Simulation summary

* Ge4SeS3 in P-1, #2, Bi incorporated on the Se sublattice, alloy with an ordered atomic arrangement: r2SCAN+rVV10 (remark: this charge state isn't settled) Bader charge of the Bi atom (defect charge +1) 0.20 e